DFT results

Experiment gives K2Se (Fm-3m) a cohesive energy of 2.7 eV per atom (heats of formation). Experiment gives K2Se (cubic, Fm-3m) a density of 2.29 g/cm³ (298 K).
Q: What does r2SCAN+rVV10 give for orthorhombic potassium selenide (No. 62)?
A: The crystal density is 2.62 g/cc, the energy relative to the most stable decomposition products is -170 meV atom⁻¹ and the cohesive energy is 2.80 eV atom⁻¹.

Task: estimate the r2SCAN result for NaLiMnTe2 (P3m1).
Answer: largest local moment 4.36 μ_B, net magnetization 0.00 T and ferromagnetic stabilization energy relative to the lowest competing magnetic order -51 meV per magnetic atom

Q: What does PBE give for orthorhombic Pt₅B₄ (platinum boride) (No. 63)?
A: The calculated bandgap energy is 0.00 eV.

Task: estimate the r2SCAN+rVV10 result for cubic TlZnBr₃ (thallium zinc bromide) (No. 221).
Answer: net magnetization 0.00 μ_B/atom

Measurements on CsBr (Pm-3m) find a density of 4.44 g/cm³ (Tl-activated scintillator) and a cohesive energy of 141.9 kcal/mol.
Q: What does r2SCAN+rVV10 give for B1 cesium bromide?
A: The crystal density is 3.75 g/cc, the energy relative to the most stable decomposition products is 42 meV atom⁻¹ and the cohesive energy is 3.15 eV atom⁻¹.

Task: estimate the PBE result for Ba2PdO2Br2 (I4/mmm).
Answer: calculated bandgap energy 0.00 eV

Task: estimate the PBE result for Ba2SiO3S (Cmc21).
Answer: crystal density 4.23 g/cc, energy relative to the most stable decomposition products 147 meV atom⁻¹ and cohesive energy 5.56 eV atom⁻¹

Q: What does r2SCAN+rVV10 give for trigonal Li₂Y₂CdTe₅ (lithium yttrium cadmium telluride) (No. 156)?
A: The net magnetization is 0.00 μ_B/atom.